First-principles data

## Si-I, zinc–copper defect pair (Zn_Si–Cu_i), charge 0, spin 1/2, about Cs symmetry, nucleus: Si with 4 Si at 2.35 to 2.36 Å, 3.81 Å from the atom with the most spin, mean of 2 alike
HSE06 hybrid DFT results
remark: the isotropic part lacks core polarization
²⁹Si principal hyperfine coupling constant (smallest in magnitude): -4.00 MHz
middle principal silicon-29 HFC value by magnitude: -4.16 MHz
largest-magnitude principal component of A(²⁹Si): -11.5 MHz